Simulation summary

formula	case	theory	remark	specific resistance added to the clean boundary's [fΩ m²]	specific resistance [fΩ m²]	mean electron reflection probability [%]	Landauer conductance per area [×10¹⁵ S/m²]
hcp-Ru Σ7 (0001) twist GB with N at the boundary	interstitial segregant, 0.75 atoms/nm² of boundary	r2SCAN + Landauer transport	this method missed its lab check on pure metals' clean boundaries; the solute changed the boundary's structure; may not be converged	-0.029	0.598	50.2	0.8395
F at the Σ3(111)[1-10] coherent twin boundary in fcc Cu	substitutional (Cu replaced), solute loading 3.01 atoms per nm²	PBEsol + Landauer transport	the same calculation in r2SCAN missed its lab check on pure metals' clean boundaries; the solute hardly binds there; the solute's site lies off the boundary plane; may not be converged	0.315	0.342	27.6	0.8071
Ag-decorated Σ9 (114)[1-10] symmetric tilt grain boundary in bcc Mo	substitutional (Mo replaced), solute loading 1.19 atoms per nm²	LAK + Landauer transport	the same calculation in r2SCAN missed its lab check on pure metals' clean boundaries; may not be converged	0.036	0.995	54.1	0.5439